Simulation summary

formula  symmetry  functional  remark  mixing energy relative to ZrTaSi and TiTaSi in the P4/nmm structure [meV atom⁻¹]
tetragonal Zr3TiTa4Si4 (zirconium titanium tantalum silicide)  I4mm, #107  optB88-vdW  doubtful: it includes the strain energy of another functional's geometry  11.62